Formula, Space group, Method, Computed Eg [eV], experimental value
Au3 K1 S2, #164, HSE06, 2.02, -
27R-SiC, -, HSE06, 2.92, "SiC (4H, P63mc): band gap = 3.26 eV (indirect)"
Am1 Cs2 F6 Rb1, #166, HSE06, 3.73, -
As1 Fe1 N1 Th1, #129, HSE06, 1.02, -